Calculated properties

r2SCAN gives the (001) facet of scheelite-type yttrium vanadate (2 O termination above YV) a direction-averaged surface stress (tensile positive) of 1.8 N/m.